| compound | case | theory | remark | transition level above valence band of orthorhombic HfO2 (+1/0) [eV] |
|---|---|---|---|---|
| interstitial H near the interface of orthorhombic HfO2(100) on amorphous SiO2 | 6.4 Å into the amorphous SiO2 from interface 1, bonded to 1 O at charge +1, bonded to 1 Si at charge -1 | HISS | one site in one model; a metastable level in HSE06; the H stays a proton, with its electrons on the stack's own atoms; the same calculation in HSE06 missed its lab check | 5.44 |